| formula | symmetry | theory | result |
|---|---|---|---|
| B4EuOs2Re2 | P-4 | r2SCAN meta-GGA | atomic volume 12.8 Å^3/atom |
| FePPd4 | Cmcm | r2SCAN meta-GGA | mass density 9.70 g/cc; energy above the convex hull of competing phases 123 meV per atom; cohesive energy 4.34 eV atom⁻¹; D(EF) 0.52 per eV per atom |